When the Σ19 (331)[1-10] symmetric tilt grain boundary in fcc Ir (boundary-normal tension at 0 K under lateral constraint, 28-site bicrystal (narrowest 2.7 Å across), GB-to-GB distance 13 Å, 450 eV cutoff energy, strain relative to the clean cell's length) is calculated with r²SCAN (remark: not fully relaxed), the maximum void radius (center to nearest nucleus) at 15% strain is 2.5 Å and the largest lateral slip between neighbouring atoms at 15% strain is 0.8 Å.